First-principles data

[PET-MAD, by classical dynamics] Al8 Re9 Si10 (space group I4mm, tetragonal), temperature: 1600: average coefficient of linear thermal expansion between 300 K and 1600 K from MD simulations using a universal machine-learning potential = 8.7 ppm/°C
[PET-OMat, by classical dynamics] Be1 Co1 Ni1 Si1 (space group F-43m, cubic), temperature: 1600: average coefficient of linear thermal expansion between 300 K and 1600 K from MD simulations using a universal machine-learning potential = 15.2 ppm/°C